C9H13NO4 (P21, monoclinic) by r²SCAN+rVV10 => energy above hull (E_hull) 300 meV atom⁻¹, cohesive energy 4.55 eV per atom, volumetric mass density 1.37 g/cm3